DFT results

Q: What does r2SCAN+rVV10 shifted to the HSE06 gap give for C18H32CuN2O8P2 (P-1)?
A: The refractive index n at 30° from [010] (λ = 589 nm) is 1.55, the refractive index at 589 nm in a direction 30° from the a axis is 1.68 and the n at 589 nm along the indicatrix axis 35° from the crystallographic c axis is 1.76.

Q: What does r2SCAN shifted to the HSE06 gap give for TlNbO(P2O7) (P21/c, No. 14)?
A: The RI at 589 nm (along b) is 1.82, the refractive index at 589 nm normal to the bc plane is 1.84 and the refractive index at 589 nm for light polarized along c is 1.90.

Q: What does r2SCAN shifted to the HSE06 gap give for SmHS (P-6m2, No. 187)?
A: The n_o(589 nm) is 2.78 and the refractive index at 589 nm for light polarized along c is 2.71.

Q: What does r2SCAN+U+rVV10 shifted to the HSE06 gap give for NiAl2Br8 (C2/c)?
A: The refractive index at 589 nm normal to the bc plane is 1.87, the RI at 589 nm (along b) is 1.90 and the refractive index at 589 nm for light polarized along c is 1.93.

Task: estimate the r2SCAN shifted to the HSE06 gap result for Pb2CdPuO6 (C2/m, No. 12).
Answer: refractive index n at 3° from [010] (λ = 589 nm) 2.40, n at 589 nm along the indicatrix axis 12° from the crystallographic c axis 2.42 and refractive index at 589 nm in a direction 25° from the a axis 2.52

Task: estimate the r2SCAN+rVV10 shifted to the HSE06 gap result for BaGa2Te2S2 (Cccm, No. 66).
Answer: RI at 589 nm (along a) 2.78, RI at 589 nm (along b) 2.34 and refractive index at 589 nm for light polarized along c 2.84

Q: What does r2SCAN shifted to the HSE06 gap give for K4LaPu3O12 (I4/mmm, No. 139)?
A: The n_o(589 nm) is 2.28 and the refractive index at 589 nm for light polarized along c is 2.27.

Q: What does r2SCAN+U+rVV10 shifted to the HSE06 gap give for RbLiMnI4 (I-4, No. 82)?
A: The n_o(589 nm) is 1.92 and the refractive index at 589 nm for light polarized along c is 1.81.

Task: estimate the r2SCAN shifted to the HSE06 gap result for Sr2Pt(OH)8 (P21/c).
Answer: RI at 589 nm (close to the ab-plane normal) 1.77, RI at 589 nm (along b) 1.78 and refractive index at 589 nm in a direction 10° from the a axis 1.79

Task: estimate the r2SCAN+rVV10 shifted to the HSE06 gap result for Cs4PbO4 (P21/c, No. 14).
Answer: RI at 589 nm (along b) 1.91, refractive index at 589 nm in a direction 22° from the a axis 1.92 and n at 589 nm along the indicatrix axis 44° from the crystallographic c axis 1.93

Task: estimate the r2SCAN shifted to the HSE06 gap result for InSb2O4Br (P4/mmm).
Answer: n_o(589 nm) 2.55 and refractive index at 589 nm for light polarized along c 2.45

Task: estimate the r2SCAN shifted to the HSE06 gap result for Ba2EuAlO5 (P21).
Answer: refractive index at 589 nm in a direction 52° from the a axis 1.77, n at 589 nm along the indicatrix axis 25° from the crystallographic c axis 1.90 and RI at 589 nm (along b) 1.93

Task: estimate the r2SCAN shifted to the HSE06 gap result for Li2Dy2HfS6 (C2/m).
Answer: refractive index at 589 nm normal to the ab plane 2.41, RI at 589 nm (along a) 2.61 and RI at 589 nm (along b) 2.63

Task: estimate the r2SCAN+U shifted to the HSE06 gap result for TiVO4 (C2/m, No. 12).
Answer: refractive index at 589 nm in a direction 26° from the a axis 2.29, RI at 589 nm (along b) 2.31 and n at 589 nm along the indicatrix axis 43° from the crystallographic c axis 2.41

Q: What does r2SCAN+rVV10 shifted to the HSE06 gap give for C9H12N6O5 (P-1, No. 2)?
A: The refractive index n at 41° from [010] (λ = 589 nm) is 1.55, the refractive index at 589 nm in a direction 5° from the a axis is 1.77 and the n at 589 nm along the indicatrix axis 28° from the crystallographic c axis is 2.06.

Q: What does r2SCAN+rVV10 shifted to the HSE06 gap give for YO(NO3) (Aem2, No. 39)?
A: The RI at 589 nm (along a) is 1.85, the RI at 589 nm (along b) is 1.88 and the refractive index at 589 nm for light polarized along c is 1.76.